[PBEsol+DMFT] NiPtCo2Fe6 (P4mm, #99): maximum PM-phase persistent d-shell moment = 2.604 μ_B, maximum instantaneous local moment of a d shell = 2.817 μ_B
[PBEsol+DMFT] GaMn6Ge (P4/mmm, #123), -2% biaxial strain in the (100) plane: maximum PM-phase persistent d-shell moment = 2.767 μ_B, maximum instantaneous local moment of a d shell = 3.160 μ_B
[PBEsol+DMFT] Co3MnHf2 (R-3m, #166), -1% biaxial strain in the (0001) plane: maximum PM-phase persistent d-shell moment = 1.570 μ_B, maximum instantaneous local moment of a d shell = 2.450 μ_B, quasiparticle mass renormalization = 2.201
[PBEsol+DMFT] FeTe3 (P2_1/m, #11), on the lattice of TiTe3: maximum PM-phase persistent d-shell moment = 0.797 μ_B, maximum instantaneous local moment of a d shell = 1.874 μ_B, quasiparticle mass renormalization = 1.688